DFT results

Task: estimate the transition-state theory on optB88-vdW//r²SCAN+rVV10 result for the reaction O-H* + Mo(PhEt)2 → O-Mo(PhEt)(PhEt·H)* (Mo(PhEt)2 = bis(ethylbenzene)molybdenum) at a full inhibitor layer of bis(dimethylamino)dimethylsilane (bound by SiMe2(NMe2)2 + H* → SiC4H12N* + C2H7N; 2.1 per nm²), less one molecule per cell, on amorphous SiO2 with 4.1 OH per nm² (1.45 nm² cell, gas at 10 Pa) (remark: not checked against measurements; a lower path may exist; a spectator ligand has slipped on or left its metal; an unconfirmed saddle; one patch of a glass that a learned potential made; the reference layer relaxed to a lower form; the slab has a lower form; with estimated vibrations).
Answer: kB T² d ln k/dT for the reaction from the adsorbed state at 250 °C 2.45 eV, log10[k(250 °C)/s⁻¹] for the adsorbed precursor state reacting -10.9, log10(k_−1/s⁻¹) for the reverse step at 250 °C -2.4 and log10 of the probability of reaction per gas-surface collision at 250 °C -18.2

Task: estimate the transition-state theory on r²SCAN+rVV10 result for the reaction O-H* + Ru(acac)2(CO)2 → O-Ru(acac)(CO)2* + Hacac (Ru(acac)2(CO)2 = bis(acetylacetonato)dicarbonylruthenium) on Cu2O(100) with 5.6 bridging OH per nm² (a model of copper's native oxide) (1.43 nm² cell, gas at 10 Pa) (remark: this method missed its lab check on sticking probabilities; a higher saddle may lie on the way; an unconfirmed saddle; from a constrained structure, not a true saddle).
Answer: kB T² d ln k/dT for the reaction from the adsorbed state at 250 °C 1.18 eV, log10 of the pre-exponential factor for the reaction from the adsorbed state in s⁻¹ at 250 °C 11.5, log10[k(250 °C)/s⁻¹] for the adsorbed precursor state reacting 0.2, log10(k_−1/s⁻¹) for the reverse step at 250 °C 3.4 and log10 of the probability of reaction per gas-surface collision at 250 °C -9.1

Q: What does transition-state theory on optB88-vdW//r²SCAN+rVV10 give for the reaction [C6H13S]* + Ru(tmm)(CO)3 → [C6H13S]Ru(tmm)(CO)2* + CO (Ru(tmm)(CO)3 = tricarbonyl(trimethylenemethane)ruthenium) at a full inhibitor layer of hexanethiol (bound by HexSH → C6H13S* + ½ H2; 5.6 per nm²) on TiN (100), bare (1.78 nm² cell, gas at 10 Pa) (remark: not checked against measurements; from a constrained structure, not a true saddle; its electronic state is in doubt; with estimated vibrations)?
A: The kB T² d ln k/dT for the reaction from the adsorbed state at 250 °C is 6.80 eV and the log10[k(250 °C)/s⁻¹] for the adsorbed precursor state reacting is -54.2.

Task: estimate the transition-state theory on HSE06-D3(BJ)//r²SCAN+rVV10 result for the reaction Hf(NMe2)4 → HfC8H24N4(H)* (in which the surface's O-H bond parts, with what it took from the surface in brackets; Hf(NMe2)4 = tetrakis(dimethylamido)hafnium) at a full inhibitor layer of aniline (bound by aniline + OH* → C6H6N* + H2O; 4.2 per nm²) on a-HfO2 slab with 6.7 surface OH per nm² (1.19 nm² cell, gas at 10 Pa) (remark: not checked against measurements; one patch of a glass that a learned potential made; with estimated vibrations).
Answer: kB T² d ln k/dT for the reaction from the adsorbed state at 250 °C 1.53 eV, log10[k(250 °C)/s⁻¹] for the adsorbed precursor state reacting -5.7 and log10 of the forward rate per site in s⁻¹ at 250 °C, ignoring the reverse reaction -14.1

Task: estimate the transition-state theory on rev-vdW-DF2//r²SCAN+rVV10 result for the reaction O-H* + HfCl4 → O-HfCl3* + HCl at a full inhibitor layer of ethanol (bound by EtOH + OH* → C2H5O* + H2O; 5.4 per nm²), less one molecule per cell, on amorphous Al2O3 with 7.2 OH per nm² (1.11 nm² cell, gas at 10 Pa) (remark: not checked against measurements; one patch of a glass that a learned potential made; the slab has a lower form; with estimated vibrations).
Answer: kB T² d ln k/dT for the reaction from the adsorbed state at 250 °C 0.97 eV, log10[k(250 °C)/s⁻¹] for the adsorbed precursor state reacting 3.7, log10(k_−1/s⁻¹) for the reverse step at 250 °C 11.9 and log10 of the probability of reaction per gas-surface collision at 250 °C -1.9

Q: What does transition-state theory on rev-vdW-DF2//r²SCAN+rVV10 give for the reaction Ru(C5H5)* + H2 → RuH(C5H5)* + H* (with that H on an atom that held the fragment) on hydroxylated monoclinic ZrO2(-111), with 4.5 bridging OH per nm², carrying the product of O-H* + RuCp2 → O-Ru(C5H5)* + CpH (1.33 nm² cell, gas at 10 Pa) (remark: not checked against measurements; a lower path may exist; the precursor's own reaction is doubtful)?
A: The kB T² d ln k/dT for the reaction from the adsorbed state at 250 °C is 0.84 eV, the log10[k(250 °C)/s⁻¹] for the adsorbed precursor state reacting is 3.2, the log10(k_−1/s⁻¹) for the reverse step at 250 °C is 1.9 and the log10 of the forward rate per site in s⁻¹ at 250 °C, ignoring the reverse reaction is -5.7.

Task: estimate the transition-state theory on optB88-vdW//r²SCAN+rVV10 result for the reaction SiMe3(NHSiMe3) → C6H18NSi2* + H* (by C-H scission; SiMe3(NHSiMe3) = hexamethyldisilazane) on bare Mo(110) (1.12 nm² cell, gas at 10 Pa) (remark: r2SCAN+rVV10 missed its lab check on sticking probabilities; with estimated vibrations).
Answer: kB T² d ln k/dT for the reaction from the adsorbed state at 250 °C 0.44 eV, log10[k(250 °C)/s⁻¹] for the adsorbed precursor state reacting 9.3, log10(k_−1/s⁻¹) for the reverse step at 250 °C -1.1 and log10 of the probability of reaction per gas-surface collision at 250 °C -1.5

Q: What does transition-state theory on HSE06-D3(BJ)//r²SCAN+rVV10 give for the reaction N-H* + Ru(acac)3 → N-Ru(acac)2* + Hacac (Ru(acac)3 = tris(acetylacetonato)ruthenium) at a full inhibitor layer of acetic acid (bound by AcOH + NH2* → C2H3O2* + NH3; 4.3 per nm²), less one molecule per cell, on amorphous Si3N4 surface with 4.3 NH2 nm⁻² and 4.3 NH nm⁻² (1.16 nm² cell, gas at 10 Pa) (remark: not checked against measurements; from a constrained structure, not a true saddle; its edge-sharing tetrahedra may be unusually reactive; one patch of a glass that a learned potential made; the slab has a lower form; with estimated vibrations)?
A: The kB T² d ln k/dT for the reaction from the adsorbed state at 250 °C is 2.84 eV, the log10[k(250 °C)/s⁻¹] for the adsorbed precursor state reacting is -15.7 and the log10 of the probability of reaction per gas-surface collision at 250 °C is -24.3.

Q: What does transition-state theory on rev-vdW-DF2//r²SCAN+rVV10 give for the reaction C6H6N* + H2O → aniline + OH* at a full inhibitor layer of aniline (bound by aniline → C6H6N* + ½ H2; 2.0 per nm²) on W (110), bare (1.48 nm² cell, gas at 10 Pa) (remark: r2SCAN+rVV10 missed its lab check on layers' densities and losses; a higher saddle may lie on the way; includes a rearrangement of the surface; the saddle covers only part of the step; the top comes before the co-reactant splits)?
A: The kB T² d ln k/dT for the reaction from the adsorbed state at 250 °C is 0.63 eV and the log10[k(250 °C)/s⁻¹] for the adsorbed precursor state reacting is 9.3.

Q: What does transition-state theory on optB88-vdW//r²SCAN+rVV10 give for the reaction HfCpCl3 → C5H4Cl3Hf* + H* (by C-H scission; HfCpCl3 = trichloro(cyclopentadienyl)hafnium) at a full inhibitor layer of acetylacetone (enol) (bound by Hacac → C5H7O2* + ½ H2; 2.5 per nm²) on Ru (0001), bare (1.57 nm² cell, gas at 10 Pa) (remark: not checked against measurements; the inhibitors move aside, over an unknown barrier; with estimated vibrations)?
A: The kB T² d ln k/dT for the reaction from the adsorbed state at 250 °C is 0.76 eV, the log10[k(250 °C)/s⁻¹] for the adsorbed precursor state reacting is 4.7, the log10(k_−1/s⁻¹) for the reverse step at 250 °C is 4.3 and the log10 of the probability of reaction per gas-surface collision at 250 °C is -5.9.

Q: What does transition-state theory on optB88-vdW//r²SCAN+rVV10 give for the reaction CoCp2 → C10H9Co* + H* (by C-H scission; CoCp2 = bis(cyclopentadienyl)cobalt) at a full inhibitor layer of (dimethylamino)trimethylsilane (bound by SiMe3(NMe2) → SiC5H14N* + ½ H2; 2.0 per nm²), less one molecule per cell, on Co (0001), bare (1.47 nm² cell, gas at 10 Pa) (remark: not checked against measurements; its electronic state is in doubt; with estimated vibrations)?
A: The kB T² d ln k/dT for the reaction from the adsorbed state at 250 °C is 0.30 eV, the log10[k(250 °C)/s⁻¹] for the adsorbed precursor state reacting is 8.3, the log10(k_−1/s⁻¹) for the reverse step at 250 °C is 4.8 and the log10 of the probability of reaction per gas-surface collision at 250 °C is 0.0.

Q: What does transition-state theory on rev-vdW-DF2//r²SCAN+rVV10 give for the reaction RuCpEt(CO)2 → Ru(C5H5)Et(CO)* + CO (RuCpEt(CO)2 = dicarbonyl(cyclopentadienyl)(ethyl)ruthenium) on NH2/NH3-terminated AlN(0001), with NH2 on 3/4 and NH3 on 1/4 of the topmost Al atoms (1.00 nm² cell, gas at 10 Pa) (remark: this method missed its lab check on sticking probabilities; a lower path may exist; the polar slab has an unscreened field)?
A: The kB T² d ln k/dT for the reaction from the adsorbed state at 250 °C is 2.16 eV, the log10[k(250 °C)/s⁻¹] for the adsorbed precursor state reacting is -7.0, the log10(k_−1/s⁻¹) for the reverse step at 250 °C is 7.7 and the log10 of the probability of reaction per gas-surface collision at 250 °C is -20.7.

Task: estimate the transition-state theory on rev-vdW-DF2//r²SCAN+rVV10 result for the reaction Ru(chd)(CO)3 → Ru(chd)(CO)2* + CO* (Ru(chd)(CO)3 = tricarbonyl(1,3-cyclohexadiene)ruthenium) on Cu (111), bare (0.88 nm² cell, gas at 10 Pa) (remark: this method missed its lab check on sticking probabilities; a lower, reacted state exists; with estimated vibrations).
Answer: kB T² d ln k/dT for the reaction from the adsorbed state at 250 °C 0.16 eV, log10[k(250 °C)/s⁻¹] for the adsorbed precursor state reacting 11.4, log10(k_−1/s⁻¹) for the reverse step at 250 °C 3.9 and log10 of the forward rate per site in s⁻¹ at 250 °C, ignoring the reverse reaction 2.3